We ran PBEsol ΔSCF on r2SCAN geometries on a magnesium–hafnium defect pair (Mg_Si–Hf_Si) in β-trisilicon tetranitride [P6_3/m, No. 176] (charge -2, atom: N with 1 Si at 1.62 Å, 1 Hf at 1.89 Å and 1 Mg at 1.93 Å, 1.9 Å from the defect) (remark: such values missed their lab check) and found that its core-level N 1s binding-energy shift (relative to the same site in the perfect crystal) is -3.13 eV and its core-level N 1s binding-energy shift (relative to the mean over N's sites in the perfect crystal) is -3.41 eV.

We ran r2SCAN ΔSCF on r2SCAN+rVV10 geometries on an N atom (bonded to 2 H and C, and to Zr of the surface; donating an H bond to O) of intact adsorbed (3-aminopropyl)triethoxysilane on hydroxylated monoclinic ZrO2(-111), with 4.5 bridging OH per nm² (coverage 0.75 per nm²) (remark: not checked against measurements; a bond of the surface opens) and found that its core-level N 1s binding-energy shift (relative to N bonded to 2 H and C in gaseous APTES) is -0.53 eV, its initial-state part of the N 1s shift (relative to N bonded to 2 H and C in gaseous APTES) is 1.14 eV and its final-state (screening) part of the N 1s shift (relative to N bonded to 2 H and C in gaseous APTES) is -1.67 eV.